Relaxed structures from a DFT study of these cases:
- tetrakis(dimethylamido)hafnium adsorbed on a full inhibitor layer of (dimethylamino)trimethylsilane (bound by SiMe3(NMe2) + H* → SiC3H9* + C2H7N; 2.8 per nm²) on hydroxylated wurtzite ZnO(0001), with 5.6 bridging OH per nm²
- the reaction Hf(NMe2)4 → Hf(NMe2)3* + NMe2* (Hf(NMe2)4 = tetrakis(dimethylamido)hafnium) at a full inhibitor layer of (dimethylamino)trimethylsilane (bound by SiMe3(NMe2) + H* → SiC3H9* + C2H7N; 2.8 per nm²) on hydroxylated wurtzite ZnO(0001), with 5.6 bridging OH per nm²
- the reaction O-H* + Hf(NMe2)4 → O-Hf(NMe2)3* + HNMe2 (Hf(NMe2)4 = tetrakis(dimethylamido)hafnium) at a full inhibitor layer of (dimethylamino)trimethylsilane (bound by SiMe3(NMe2) + H* → SiC3H9* + C2H7N; 2.8 per nm²) on hydroxylated wurtzite ZnO(0001), with 5.6 bridging OH per nm²
- the reaction O-[C3H9Si]* + Hf(NMe2)4 → O-Hf(NMe2)3* + [C3H9Si]NMe2 (Hf(NMe2)4 = tetrakis(dimethylamido)hafnium) at a full inhibitor layer of (dimethylamino)trimethylsilane (bound by SiMe3(NMe2) + H* → SiC3H9* + C2H7N; 2.8 per nm²) on hydroxylated wurtzite ZnO(0001), with 5.6 bridging OH per nm²
- tetrakis(dimethylamido)hafnium adsorbed on a full inhibitor layer of (dimethylamino)trimethylsilane (bound by SiMe3(NMe2) + H* → SiC3H9* + C2H7N; 2.8 per nm²), less one molecule per cell, on hydroxylated wurtzite ZnO(0001), with 5.6 bridging OH per nm²
- the reaction O-H* + Hf(NMe2)4 → O-Hf(NMe2)3* + HNMe2 (Hf(NMe2)4 = tetrakis(dimethylamido)hafnium) at a full inhibitor layer of (dimethylamino)trimethylsilane (bound by SiMe3(NMe2) + H* → SiC3H9* + C2H7N; 2.8 per nm²), less one molecule per cell, on hydroxylated wurtzite ZnO(0001), with 5.6 bridging OH per nm²
- the reaction O-[C3H9Si]* + Hf(NMe2)4 → O-Hf(NMe2)3* + [C3H9Si]NMe2 (Hf(NMe2)4 = tetrakis(dimethylamido)hafnium) at a full inhibitor layer of (dimethylamino)trimethylsilane (bound by SiMe3(NMe2) + H* → SiC3H9* + C2H7N; 2.8 per nm²), less one molecule per cell, on hydroxylated wurtzite ZnO(0001), with 5.6 bridging OH per nm²
- the reaction Hf(NMe2)4 → Hf(NMe2)3* + NMe2* (Hf(NMe2)4 = tetrakis(dimethylamido)hafnium) at a full inhibitor layer of (dimethylamino)trimethylsilane (bound by SiMe3(NMe2) + H* → SiC3H9* + C2H7N; 2.8 per nm²), less one molecule per cell, on hydroxylated wurtzite ZnO(0001), with 5.6 bridging OH per nm²

They can include metastable forms and reference structures, such as a clean host or a free molecule. Learned potentials proposed many of the starting structures, and made any amorphous part.

A slab (C12H48O72Si4Zn64), relaxed in r2SCAN+rVV10 with the first 72 atoms held:
200
Lattice="12.9027 0 0 -6.4513 11.174 0 0 0 27.5" pbc="T T F"
H -0.041 1.796 6
H 6.411 1.796 6
H -1.653 4.59 6
H 4.798 4.59 6
H -3.266 7.383 6
H 3.185 7.383 6
H -4.879 10.177 6
H 1.572 10.177 6
O -0.044 1.796 6.964
O 3.194 1.811 6.997
O 6.407 1.796 6.964
O 9.645 1.811 6.997
O -1.657 4.589 6.964
O 1.581 4.605 6.997
O 4.794 4.589 6.964
O 8.033 4.605 6.997
O -3.27 7.383 6.964
O -0.032 7.398 6.997
O 3.182 7.383 6.964
O 6.42 7.398 6.997
O -4.883 10.176 6.964
O -1.644 10.192 6.997
O 1.569 10.176 6.964
O 4.807 10.192 6.997
Zn 4.696 0.817 7.592
Zn 11.148 0.817 7.592
Zn 1.662 0.919 7.625
Zn 8.113 0.919 7.625
Zn 3.084 3.61 7.592
Zn 9.535 3.61 7.592
Zn 0.049 3.712 7.625
Zn 6.5 3.712 7.625
Zn 1.471 6.404 7.592
Zn 7.922 6.404 7.592
Zn -1.564 6.506 7.625
Zn 4.887 6.506 7.625
Zn -0.142 9.197 7.592
Zn 6.309 9.197 7.592
Zn -3.177 9.299 7.625
Zn 3.275 9.299 7.625
O 1.54 0.836 9.559
O 7.991 0.836 9.559
O 4.808 0.884 9.586
O 11.26 0.884 9.586
O -0.073 3.629 9.559
O 6.379 3.629 9.559
O 3.196 3.677 9.586
O 9.647 3.677 9.586
O -1.686 6.423 9.559
O 4.766 6.423 9.559
O 1.583 6.471 9.586
O 8.034 6.471 9.586
O -3.298 9.216 9.559
O 3.153 9.216 9.559
O -0.03 9.264 9.586
O 6.421 9.264 9.586
Zn 3.163 1.796 10.166
Zn 9.615 1.796 10.166
Zn 1.551 4.59 10.166
Zn 8.002 4.59 10.166
Zn -0.062 7.383 10.166
Zn 6.389 7.383 10.166
Zn -1.675 10.177 10.166
Zn 4.776 10.177 10.166
Zn -0.034 1.787 10.272
Zn 6.417 1.787 10.272
Zn -1.647 4.58 10.272
Zn 4.804 4.58 10.272
Zn -3.26 7.374 10.272
Zn 3.191 7.374 10.272
Zn -4.873 10.168 10.272
Zn 1.578 10.168 10.272
O 3.124 1.764 12.12
O 9.572 1.764 12.125
O 7.945 4.543 12.133
O 1.506 4.556 12.127
O -0.105 7.352 12.125
O 6.35 7.351 12.12
O -1.732 10.13 12.133
O 4.732 10.143 12.127
O -0.023 1.814 12.225
O 6.43 1.808 12.232
O -1.635 4.6 12.233
O 4.826 4.599 12.229
O -3.247 7.396 12.232
O 3.203 7.4 12.225
O -4.851 10.186 12.229
O 1.591 10.187 12.233
Zn 4.769 0.845 12.671
Zn 11.221 0.855 12.676
Zn 3.16 3.648 12.671
Zn 9.604 3.647 12.682
Zn 1.544 6.442 12.676
Zn 7.995 6.432 12.671
Zn -0.074 9.234 12.682
Zn 6.385 9.235 12.671
Zn 1.561 0.862 12.942
Zn 4.787 6.448 12.943
Zn 8.014 0.862 12.957
Zn 6.388 3.643 12.983
Zn -0.051 3.653 12.961
Zn -1.663 6.449 12.956
Zn -3.289 9.23 12.984
Zn 3.175 9.24 12.96
O 4.749 0.82 14.594
O 11.207 0.841 14.601
O 3.152 3.634 14.595
O 9.582 3.633 14.613
O 1.53 6.429 14.6
O 7.975 6.407 14.594
O -0.096 9.221 14.613
O 6.378 9.22 14.595
O 1.575 0.884 14.929
O 4.801 6.47 14.929
O 8.039 0.876 14.954
O 6.38 3.641 15.022
O -0.035 3.667 14.976
O -1.638 6.464 14.954
O -3.298 9.228 15.023
O 3.192 9.253 14.975
Zn 3.236 1.825 15.288
Zn 9.701 1.827 15.311
Zn 1.635 4.621 15.305
Zn 8.059 4.609 15.316
Zn 0.024 7.415 15.31
Zn 6.462 7.41 15.288
Zn -1.619 10.196 15.318
Zn 4.861 10.207 15.305
Zn -1.807 4.509 15.536
Zn 1.42 10.095 15.536
Zn -0.196 1.707 15.562
Zn 6.233 1.683 15.584
Zn 4.626 4.518 15.567
Zn -3.444 7.27 15.585
Zn 3.031 7.294 15.561
Zn -5.051 10.106 15.566
O 3.02 5.408 16.65
O 6.247 10.993 16.65
O 9.449 5.424 16.668
O -0.229 11.012 16.669
O 4.456 2.478 16.813
O 11.041 2.579 16.754
O 7.679 8.059 16.815
O 1.366 8.17 16.753
H 2.904 5.318 17.599
H 9.337 5.4 17.622
H 6.132 10.901 17.599
H -0.339 10.989 17.623
H 2.104 0.483 17.704
H 6.846 5.161 17.665
H 5.325 6.062 17.705
H -2.827 10.755 17.669
H -1.259 7.337 18.046
H 8.417 1.752 18.063
H -1.337 9.091 18.146
C 3.07 0.355 18.209
H 8.344 3.507 18.152
C 6.292 5.934 18.208
Si 3.978 2.005 18.302
Si 7.199 7.584 18.302
Si 10.7 2.653 18.353
H 1.909 3.387 18.353
Si 1.021 8.242 18.351
H 5.128 8.964 18.351
H -1.566 5.078 18.513
H 1.685 10.659 18.492
C 8.837 2.628 18.574
C -0.843 8.21 18.564
H 10.965 0.244 18.943
H 1.29 5.834 18.947
C 2.732 3.19 19.049
C 5.95 8.769 19.048
C -1.422 4.179 19.117
C 1.793 9.77 19.119
H -0.43 1.142 19.228
H 6.153 1.135 19.246
H -0.343 4.027 19.223
H 6.082 5.54 19.208
H 2.795 6.736 19.229
H -3.594 11.138 19.21
C 11.381 1.189 19.299
H 3.185 4.147 19.323
H -3.538 6.703 19.259
C 1.704 6.78 19.3
H 2.865 9.608 19.272
H 6.4 9.725 19.325
C 5.41 1.893 19.501
H 5.937 2.85 19.539
C -4.274 7.473 19.504
H -3.737 8.425 19.531
H 8.542 2.553 19.624
H -1.142 8.128 19.613
H 2.296 2.77 19.96
H 5.512 8.346 19.958
H -1.815 4.384 20.117
H 1.362 10.001 20.097
H 11.13 1.269 20.361
H 1.453 6.864 20.362
H 5.049 1.673 20.51
H 8.265 7.267 20.515

A slab (C20H72HfN4O72Si4Zn64), relaxed in r2SCAN+rVV10 with the first 72 atoms held:
237
Lattice="12.9027 0 0 -6.4513 11.174 0 0 0 32.5" pbc="T T F"
H -0.041 1.796 6
H 6.411 1.796 6
H -1.653 4.59 6
H 4.798 4.59 6
H -3.266 7.383 6
H 3.185 7.383 6
H -4.879 10.177 6
H 1.572 10.177 6
O -0.044 1.796 6.964
O 3.194 1.811 6.997
O 6.407 1.796 6.964
O 9.645 1.811 6.997
O -1.657 4.589 6.964
O 1.581 4.605 6.997
O 4.794 4.589 6.964
O 8.033 4.605 6.997
O -3.27 7.383 6.964
O -0.032 7.398 6.997
O 3.182 7.383 6.964
O 6.42 7.398 6.997
O -4.883 10.176 6.964
O -1.644 10.192 6.997
O 1.569 10.176 6.964
O 4.807 10.192 6.997
Zn 4.696 0.817 7.592
Zn 11.148 0.817 7.592
Zn 1.662 0.919 7.625
Zn 8.113 0.919 7.625
Zn 3.084 3.61 7.592
Zn 9.535 3.61 7.592
Zn 0.049 3.712 7.625
Zn 6.5 3.712 7.625
Zn 1.471 6.404 7.592
Zn 7.922 6.404 7.592
Zn -1.564 6.506 7.625
Zn 4.887 6.506 7.625
Zn -0.142 9.197 7.592
Zn 6.309 9.197 7.592
Zn -3.177 9.299 7.625
Zn 3.275 9.299 7.625
O 1.54 0.836 9.559
O 7.991 0.836 9.559
O 4.808 0.884 9.586
O 11.26 0.884 9.586
O -0.073 3.629 9.559
O 6.379 3.629 9.559
O 3.196 3.677 9.586
O 9.647 3.677 9.586
O -1.686 6.423 9.559
O 4.766 6.423 9.559
O 1.583 6.471 9.586
O 8.034 6.471 9.586
O -3.298 9.216 9.559
O 3.153 9.216 9.559
O -0.03 9.264 9.586
O 6.421 9.264 9.586
Zn 3.163 1.796 10.166
Zn 9.615 1.796 10.166
Zn 1.551 4.59 10.166
Zn 8.002 4.59 10.166
Zn -0.062 7.383 10.166
Zn 6.389 7.383 10.166
Zn -1.675 10.177 10.166
Zn 4.776 10.177 10.166
Zn -0.034 1.787 10.272
Zn 6.417 1.787 10.272
Zn -1.647 4.58 10.272
Zn 4.804 4.58 10.272
Zn -3.26 7.374 10.272
Zn 3.191 7.374 10.272
Zn -4.873 10.168 10.272
Zn 1.578 10.168 10.272
O 3.125 1.814 12.135
O 9.6 1.807 12.1
O 7.922 4.571 12.131
O -0.051 7.327 12.141
O 6.33 7.349 12.129
O -1.736 10.161 12.115
O 4.734 10.171 12.12
O -0.006 1.818 12.216
O 6.442 1.824 12.224
O 1.551 4.542 12.173
O -1.616 4.605 12.217
O -3.235 7.387 12.226
O -4.867 10.158 12.211
O 1.58 10.182 12.203
O 4.784 4.551 12.266
O 3.187 7.373 12.289
Zn -0.091 9.228 12.644
Zn 4.762 0.875 12.654
Zn 11.232 0.889 12.664
Zn 9.603 3.688 12.655
Zn 7.998 6.453 12.677
Zn 6.371 9.239 12.681
Zn 1.531 6.381 12.813
Zn 1.583 0.843 12.887
Zn 8.054 0.869 12.861
Zn 3.141 3.63 12.914
Zn -1.64 6.445 12.943
Zn 4.807 6.393 12.925
Zn 3.172 9.275 12.887
Zn 6.391 3.65 12.985
Zn -0.04 3.66 12.972
Zn -3.279 9.236 12.953
O -0.144 9.243 14.548
O 4.779 0.929 14.57
O 11.192 0.921 14.585
O 9.54 3.731 14.566
O 7.943 6.478 14.604
O 6.278 9.236 14.602
O 1.577 0.781 14.846
O 8.158 0.868 14.808
O 1.572 6.335 14.819
O -0.083 3.627 14.95
O 3.144 3.598 14.899
O -1.601 6.461 14.921
O -3.279 9.251 14.936
O 3.168 9.3 14.916
O 4.796 6.379 14.98
O 6.4 3.63 15.054
Zn 3.128 7.388 15.165
Zn 9.711 1.939 15.295
Zn 8.054 4.684 15.345
Zn 6.453 7.458 15.308
Zn -1.619 10.284 15.282
Zn 4.815 10.301 15.306
Zn -0.107 1.682 15.425
Zn 3.202 1.682 15.449
Zn 6.419 1.666 15.373
Zn -0.002 7.46 15.368
Zn -3.382 7.322 15.51
Zn 1.369 10.126 15.495
Zn -1.834 4.526 15.561
Zn -5.076 10.072 15.572
Zn 1.568 4.521 15.684
Zn 4.704 4.48 15.75
O 6.359 0.017 16.534
O 9.416 5.578 16.64
O 6.163 11.112 16.625
O 10.722 2.842 16.84
O 7.696 8.347 16.796
O 0.973 8.464 16.774
H 5.594 6.281 17.223
H 3.811 7.686 17.192
O 3.772 1.284 17.265
H 8.2 1.336 17.349
H 0.068 2.765 17.281
H -3.145 9.102 17.38
H -1.367 9.323 17.413
H 6.281 0.063 17.489
H 1.796 2.278 17.481
H 4.173 2.992 17.586
H 7.73 3.026 17.556
H -0.646 4.87 17.558
H 9.38 5.559 17.6
H 2.795 6.27 17.56
H 6.035 11.144 17.577
O 4.262 3.972 17.69
N 1.416 4.348 17.749
H 7.056 5.421 17.721
H 3.146 10.469 17.656
C 1.001 2.936 17.838
H 0.454 6.223 17.857
C 3.147 7.233 17.948
C -2.309 9.537 17.928
C 8.268 2.191 18.022
C 6.354 6.209 18.006
C 0.265 5.178 18.1
Si 1.745 8.461 18.199
Si 10.047 2.681 18.32
Si 7.204 7.846 18.279
Si 3.814 0.154 18.426
H 5.131 9.211 18.359
C 2.569 10.101 18.512
H -5.047 11.037 18.53
H 11.065 0.456 18.822
H 3.808 7.072 18.794
H 1.848 10.872 18.781
H 7.729 1.933 18.935
H 0.772 2.617 18.854
H 5.824 5.862 18.894
H -2.246 8.99 18.873
H 6.204 3.54 18.995
C 5.946 8.996 19.051
H 0.004 5.132 19.168
H -3.47 7.078 19.181
C 2.161 0.1 19.28
C 10.952 1.404 19.34
H 9.036 4.741 19.32
H -2.111 4.93 19.257
H 6.161 0.354 19.383
C 9.987 4.213 19.417
H 6.379 9.941 19.376
H 3.262 10.009 19.351
Hf 3.128 4.395 19.535
H -0.152 9.097 19.53
H -0.958 1.768 19.599
C 8.533 7.556 19.57
C 0.576 8.291 19.642
C 5.133 0.556 19.698
H 1.937 1.08 19.694
H 0.031 7.354 19.727
H 5.508 8.531 19.936
H 5.082 1.611 19.965
C 6.249 3.794 20.049
H -4.062 8.475 20.067
H -4.349 10.532 20.078
H 7.028 4.559 20.195
H 10.422 1.2 20.275
H 8.114 6.896 20.337
H 0.231 3.535 20.519
H 10.045 3.898 20.464
N 4.963 4.255 20.503
H 6.584 2.911 20.617
H 1.099 8.47 20.582
H -1.488 11.145 20.606
N 2.615 6.021 20.722
H 4.521 6.91 20.663
N 2.276 3.024 20.83
H 3.194 8.073 20.841
H 0.511 1.882 21.08
C 3.54 7.064 21.115
C 0.865 2.922 21.16
H 0.662 5.445 21.319
H 4.055 2.226 21.634
C 1.546 5.952 21.704
H 2.637 1.185 21.807
C 2.987 2.228 21.818
C 5.078 4.562 21.921
H 1.22 6.954 22.008
H 5.769 5.401 22.094
H 0.681 3.237 22.197
H 3.694 7.068 22.203
H 4.113 4.812 22.359
H 5.485 3.704 22.475
H 1.86 5.425 22.62
H 2.81 2.611 22.835

A slab (C12H48O72Si4Zn64), relaxed in r2SCAN+rVV10 with the first 72 atoms held:
200
Lattice="12.9027 0 0 -6.4513 11.174 0 0 0 27.5" pbc="T T F"
H -0.041 1.796 6
H 6.411 1.796 6
H -1.653 4.59 6
H 4.798 4.59 6
H -3.266 7.383 6
H 3.185 7.383 6
H -4.879 10.177 6
H 1.572 10.177 6
O -0.044 1.796 6.964
O 3.194 1.811 6.997
O 6.407 1.796 6.964
O 9.645 1.811 6.997
O -1.657 4.589 6.964
O 1.581 4.605 6.997
O 4.794 4.589 6.964
O 8.033 4.605 6.997
O -3.27 7.383 6.964
O -0.032 7.398 6.997
O 3.182 7.383 6.964
O 6.42 7.398 6.997
O -4.883 10.176 6.964
O -1.644 10.192 6.997
O 1.569 10.176 6.964
O 4.807 10.192 6.997
Zn 4.696 0.817 7.592
Zn 11.148 0.817 7.592
Zn 1.662 0.919 7.625
Zn 8.113 0.919 7.625
Zn 3.084 3.61 7.592
Zn 9.535 3.61 7.592
Zn 0.049 3.712 7.625
Zn 6.5 3.712 7.625
Zn 1.471 6.404 7.592
Zn 7.922 6.404 7.592
Zn -1.564 6.506 7.625
Zn 4.887 6.506 7.625
Zn -0.142 9.197 7.592
Zn 6.309 9.197 7.592
Zn -3.177 9.299 7.625
Zn 3.275 9.299 7.625
O 1.54 0.836 9.559
O 7.991 0.836 9.559
O 4.808 0.884 9.586
O 11.26 0.884 9.586
O -0.073 3.629 9.559
O 6.379 3.629 9.559
O 3.196 3.677 9.586
O 9.647 3.677 9.586
O -1.686 6.423 9.559
O 4.766 6.423 9.559
O 1.583 6.471 9.586
O 8.034 6.471 9.586
O -3.298 9.216 9.559
O 3.153 9.216 9.559
O -0.03 9.264 9.586
O 6.421 9.264 9.586
Zn 3.163 1.796 10.166
Zn 9.615 1.796 10.166
Zn 1.551 4.59 10.166
Zn 8.002 4.59 10.166
Zn -0.062 7.383 10.166
Zn 6.389 7.383 10.166
Zn -1.675 10.177 10.166
Zn 4.776 10.177 10.166
Zn -0.034 1.787 10.272
Zn 6.417 1.787 10.272
Zn -1.647 4.58 10.272
Zn 4.804 4.58 10.272
Zn -3.26 7.374 10.272
Zn 3.191 7.374 10.272
Zn -4.873 10.168 10.272
Zn 1.578 10.168 10.272
O 3.121 1.764 12.126
O 9.575 1.765 12.122
O 1.495 4.542 12.134
O 7.957 4.557 12.128
O -0.102 7.35 12.122
O 6.346 7.353 12.126
O -1.719 10.143 12.128
O 4.719 10.13 12.134
O -0.022 1.808 12.234
O 6.428 1.815 12.227
O -1.626 4.598 12.23
O 4.816 4.601 12.234
O -3.248 7.4 12.227
O 3.203 7.397 12.233
O -4.86 10.186 12.234
O 1.599 10.186 12.231
Zn 11.22 0.845 12.671
Zn 4.77 0.854 12.675
Zn 3.153 3.646 12.681
Zn 9.61 3.648 12.671
Zn 1.544 6.431 12.671
Zn 7.995 6.442 12.676
Zn -0.066 9.234 12.671
Zn 6.378 9.234 12.681
Zn 8.011 0.862 12.94
Zn -1.664 6.447 12.941
Zn 1.564 0.861 12.953
Zn -0.062 3.643 12.981
Zn 6.4 3.654 12.959
Zn 4.788 6.45 12.954
Zn -3.276 9.239 12.959
Zn 3.163 9.231 12.982
O 4.757 0.839 14.601
O 11.199 0.822 14.594
O 3.132 3.631 14.613
O 9.601 3.635 14.596
O 1.525 6.404 14.594
O 7.98 6.431 14.601
O -0.073 9.218 14.596
O 6.356 9.223 14.613
O 8.025 0.885 14.929
O -1.65 6.467 14.93
O 1.59 0.875 14.953
O -0.07 3.639 15.024
O 6.416 3.669 14.977
O 4.812 6.467 14.953
O 3.154 9.229 15.024
O -3.258 9.252 14.978
Zn 3.252 1.826 15.31
Zn 9.685 1.826 15.286
Zn 1.609 4.607 15.315
Zn 8.086 4.623 15.305
Zn 0.011 7.408 15.286
Zn 6.475 7.417 15.311
Zn -1.589 10.205 15.305
Zn 4.833 10.198 15.315
Zn 4.646 4.512 15.531
Zn -5.03 10.095 15.533
Zn -0.215 1.682 15.577
Zn 6.255 1.708 15.56
Zn -1.825 4.515 15.568
Zn -3.42 7.293 15.558
Zn 3.008 7.27 15.582
Zn 1.401 10.107 15.563
O 3.001 5.421 16.668
O 9.471 5.411 16.651
O -0.202 10.991 16.651
O 6.221 11.015 16.669
O 10.902 2.482 16.816
O 4.591 2.573 16.756
O 1.232 8.055 16.817
O 7.81 8.171 16.756
H 9.355 5.322 17.601
H 2.894 5.395 17.623
H -0.315 10.897 17.6
H 6.11 10.994 17.622
H 8.559 0.474 17.709
H 0.409 5.154 17.67
H -1.115 6.05 17.707
H 3.632 10.756 17.666
H 1.967 1.769 18.06
H 5.184 7.364 18.063
C 9.527 0.351 18.21
H 1.902 3.521 18.185
C -0.148 5.926 18.211
H 5.12 9.116 18.186
Si 10.427 2.006 18.303
H 8.354 3.381 18.35
Si 0.753 7.58 18.303
H -1.318 8.958 18.346
Si 4.256 2.656 18.355
Si 7.474 8.251 18.355
H 4.917 5.078 18.485
H -4.784 10.675 18.503
C 2.395 2.632 18.585
C 5.613 8.228 18.587
H 4.526 0.252 18.962
C 9.174 3.186 19.049
H 7.742 5.844 18.954
C -0.499 8.762 19.046
C 5.035 4.189 19.11
C -4.647 9.78 19.113
H -0.299 1.139 19.248
H 6.037 1.151 19.223
H 6.108 4.029 19.248
H -0.358 5.534 19.212
H -3.65 6.742 19.222
H -3.57 9.625 19.226
H 2.87 11.13 19.211
C 4.947 1.199 19.307
H 9.62 4.143 19.33
H 2.93 6.715 19.251
C 8.162 6.79 19.303
H -0.052 9.72 19.325
C -1.043 1.898 19.502
H -0.515 2.855 19.538
C 2.184 7.472 19.506
H 2.709 8.429 19.545
H 2.108 2.537 19.636
H 5.327 8.134 19.638
H 8.734 2.759 19.956
H -0.94 8.339 19.954
H 4.615 4.417 20.094
H -5.046 9.991 20.109
H 4.707 1.289 20.37
H 7.92 6.876 20.366
H 11.499 1.679 20.511
H 1.82 7.249 20.513

A slab (C12H48O72Si4Zn64), relaxed in r2SCAN+rVV10 with the first 72 atoms held:
200
Lattice="12.9027 0 0 -6.4513 11.174 0 0 0 27.5" pbc="T T F"
H -0.041 1.796 6
H 6.411 1.796 6
H -1.653 4.59 6
H 4.798 4.59 6
H -3.266 7.383 6
H 3.185 7.383 6
H -4.879 10.177 6
H 1.572 10.177 6
O -0.044 1.796 6.964
O 3.194 1.811 6.997
O 6.407 1.796 6.964
O 9.645 1.811 6.997
O -1.657 4.589 6.964
O 1.581 4.605 6.997
O 4.794 4.589 6.964
O 8.033 4.605 6.997
O -3.27 7.383 6.964
O -0.032 7.398 6.997
O 3.182 7.383 6.964
O 6.42 7.398 6.997
O -4.883 10.176 6.964
O -1.644 10.192 6.997
O 1.569 10.176 6.964
O 4.807 10.192 6.997
Zn 4.696 0.817 7.592
Zn 11.148 0.817 7.592
Zn 1.662 0.919 7.625
Zn 8.113 0.919 7.625
Zn 3.084 3.61 7.592
Zn 9.535 3.61 7.592
Zn 0.049 3.712 7.625
Zn 6.5 3.712 7.625
Zn 1.471 6.404 7.592
Zn 7.922 6.404 7.592
Zn -1.564 6.506 7.625
Zn 4.887 6.506 7.625
Zn -0.142 9.197 7.592
Zn 6.309 9.197 7.592
Zn -3.177 9.299 7.625
Zn 3.275 9.299 7.625
O 1.54 0.836 9.559
O 7.991 0.836 9.559
O 4.808 0.884 9.586
O 11.26 0.884 9.586
O -0.073 3.629 9.559
O 6.379 3.629 9.559
O 3.196 3.677 9.586
O 9.647 3.677 9.586
O -1.686 6.423 9.559
O 4.766 6.423 9.559
O 1.583 6.471 9.586
O 8.034 6.471 9.586
O -3.298 9.216 9.559
O 3.153 9.216 9.559
O -0.03 9.264 9.586
O 6.421 9.264 9.586
Zn 3.163 1.796 10.166
Zn 9.615 1.796 10.166
Zn 1.551 4.59 10.166
Zn 8.002 4.59 10.166
Zn -0.062 7.383 10.166
Zn 6.389 7.383 10.166
Zn -1.675 10.177 10.166
Zn 4.776 10.177 10.166
Zn -0.034 1.787 10.272
Zn 6.417 1.787 10.272
Zn -1.647 4.58 10.272
Zn 4.804 4.58 10.272
Zn -3.26 7.374 10.272
Zn 3.191 7.374 10.272
Zn -4.873 10.168 10.272
Zn 1.578 10.168 10.272
O 3.122 1.765 12.122
O 9.572 1.762 12.123
O 1.497 4.545 12.132
O 7.959 4.554 12.128
O 6.348 7.348 12.122
O -0.105 7.352 12.122
O -1.722 10.143 12.128
O 4.725 10.129 12.132
O -0.024 1.812 12.231
O 6.428 1.808 12.229
O -1.63 4.601 12.231
O 4.817 4.602 12.236
O -3.251 7.398 12.229
O 3.204 7.394 12.233
O -4.862 10.191 12.236
O 1.596 10.185 12.23
Zn 11.22 0.845 12.666
Zn 4.767 0.853 12.682
Zn 3.153 3.645 12.681
Zn 9.61 3.645 12.676
Zn 1.541 6.434 12.67
Zn 7.993 6.438 12.684
Zn -0.069 9.235 12.676
Zn 6.38 9.227 12.681
Zn 8.012 0.858 12.949
Zn -1.666 6.449 12.946
Zn 1.564 0.871 12.95
Zn -0.062 3.648 12.976
Zn 6.403 3.649 12.956
Zn 4.792 6.453 12.953
Zn -3.277 9.239 12.958
Zn 3.164 9.232 12.974
O 4.743 0.835 14.606
O 11.199 0.814 14.589
O 3.131 3.622 14.611
O 9.601 3.625 14.602
O 1.516 6.409 14.594
O 7.972 6.416 14.607
O -0.085 9.221 14.601
O 6.363 9.198 14.612
O 8.027 0.874 14.943
O -1.653 6.47 14.939
O 1.581 0.893 14.952
O -0.07 3.649 15.01
O 6.415 3.66 14.972
O 4.811 6.469 14.956
O 3.159 9.23 15.006
O -3.272 9.253 14.978
Zn 3.249 1.827 15.344
Zn 9.691 1.816 15.292
Zn 1.606 4.606 15.314
Zn 8.084 4.611 15.314
Zn 0.009 7.413 15.292
Zn -1.601 10.204 15.316
Zn 4.836 10.186 15.306
Zn 6.478 7.405 15.354
Zn 4.646 4.515 15.499
Zn -5.035 10.114 15.492
Zn -0.224 1.688 15.571
Zn 6.251 1.695 15.557
Zn -1.824 4.514 15.568
Zn -3.43 7.283 15.56
Zn 3.009 7.272 15.564
Zn 1.399 10.092 15.578
O 6.214 10.982 16.647
O 2.978 5.405 16.654
O 9.473 5.39 16.66
O -0.218 10.987 16.663
O 10.96 2.486 16.796
O 4.593 2.552 16.762
O 1.271 8.112 16.791
O 7.819 8.107 16.777
H 9.374 5.321 17.614
H 2.877 5.354 17.608
H -0.315 10.924 17.617
H 6.115 10.928 17.601
H 8.686 0.55 17.793
H 0.542 5.228 17.847
H -0.958 6.159 17.803
H 3.727 10.779 17.804
H -3.071 10.05 18.018
H 5.163 5.372 18.054
H -4.567 10.978 18.102
H 6.625 4.397 18.178
C 9.645 0.416 18.311
Si 10.607 2.038 18.327
H 2.205 3.444 18.332
C -0.004 6.043 18.334
Si 0.948 7.671 18.331
Si 4.65 2.914 18.354
Si 7.917 8.498 18.359
H 5.488 9.091 18.415
C -4.038 10.121 18.531
H 8.599 3.483 18.59
C 5.611 4.519 18.573
H -1.077 9.095 18.671
H 3.279 6.886 18.907
H -0.031 1.151 19.029
H 6.605 1.511 19.037
H -3.017 7.09 18.985
C 2.914 3.036 19.057
C 6.201 8.635 19.108
C 9.497 3.285 19.182
C -0.147 8.91 19.215
H 9.417 0.074 19.325
H 5.074 0.645 19.283
H 2.554 2.039 19.326
H 8.359 6.25 19.333
C 2.52 7.541 19.343
C 5.564 1.62 19.356
C -0.752 1.894 19.38
H -0.23 2.855 19.396
H 10.016 4.233 19.353
H -0.242 5.717 19.352
C -4.039 7.222 19.354
H 5.814 7.64 19.35
H 2.978 8.53 19.434
H 0.365 9.866 19.36
H 5.709 4.791 19.627
H -3.829 10.354 19.581
H 2.865 3.653 19.96
H 6.193 9.22 20.033
H 9.167 2.915 20.158
H -0.421 8.538 20.207
H 11.895 1.643 20.414
H 5.577 1.895 20.415
H 2.313 7.183 20.356
H -3.969 7.528 20.402
